First-principles data

Gd6MnPo2 [P-62m], interstitial He
functional: r2SCAN
He–host binding energy for a single guest atom: -1.45 eV
partial atomic volume of a single added He atom: 11.6 Å3
net cell magnetic moment change ΔM for one added He atom: 0.21 μB

tetragonal mercury beryllium telluride (HgBeTe₂) [I-42d]
functional: DD-r2SCANH with spin-orbit coupling
E_g^dir − E_g (DD-r2SCANH): 0.00 eV

monoclinic scandium iridium oxide (ScIrO₄) [P2₁/c]
functional: r2SCAN
bulk elastic modulus: 193 GPa

monoclinic zirconium tin antimonide (Zr₃Sn₄Sb₂) [C2], (201) facet
functional: BEEF-vdW, on RPBE's structures
energy of adsorption E_ad of hydrogen at the BEEF-vdW level: -0.25 eV

Cs3Mo2Cl9 [P63/mmc]
functional: r2SCAN+U+rVV10
bulk elastic modulus: 16 GPa

rhombohedral ZnInAsTe [R3m], V_{Te}×, Te-rich limit
functional: r2SCAN+rVV10
energy of formation: 3.17 eV

monoclinic Tl₄Si₅O₁₂ [C2/c]
functional: r2SCAN, harmonic
lowest zone-center optical phonon frequency from r2SCAN (imaginary modes shown as negative): -10 cm-1
highest q = 0 phonon frequency from the analytic part of the r2SCAN dynamical matrix: 1179 cm-1
lowest r2SCAN phonon frequency at zone-boundary points q = G/2 (negative if imaginary): -12 cm-1
maximum phonon frequency (r2SCAN): 1190 cm-1

rhombohedral bismuth indium oxide (Bi₃InO₆) [R-3]
functional: HSE06
calculated minimum direct energy gap: 3.36 eV